First-principles data

Compound, Space group, System, Theory, Remark, Result
hexagonal ScHf5, "P-62m, no. 189", -, AM05, doubtful: it includes the strain energy of another functional's geometry, formation energy 0.00 eV/atom
rhombohedral ordered IrBiSe0.75S0.25, "R3, no. 146", -, GGA-PBEsol, -, volume 20.4 Å³/atom
In2GaAlP4, P3m1, at 8 GPa, GAM, without LO-TO splitting, highest zone-center phonon 478 cm-1
tetragonal NiIn2, "I4/mcm, no. 140", -, GGA-PBEsol, -, density of states within about 0.4 eV of the Fermi level 0.493 states/eV per atom
trigonal Sr3OSe2, "P-3m1, no. 164", -, HSE06, -, volume 25.7 Å³/atom
rhombohedral BaLi4As2, "R-3m, no. 166", -, GGA-PBEsol, -, volume 20.1 Å³/atom
orthorhombic ordered BaTeSe0.5S1.5, "Fmm2, no. 42", -, r²SCAN, -, density 4.974 g/cm³; mean distance to the nearest neighbour 2.834 Å; lattice constant a 10.46 Å; lattice constant b 10.53 Å; lattice constant c 8.540 Å; mean distance from Se to its 2 nearest neighbours 2.763 Å
In2GaAl2Sb5, R3m, at 2 GPa, HSE12, -, computed band gap 0.94 eV